Computed values

Calculations on LiCuBr2 (space group P-4m2) (+0.75% isotropic strain within the (001) plane) with PBE+D3(BJ) yield an atomic volume of 22 Å3/atom.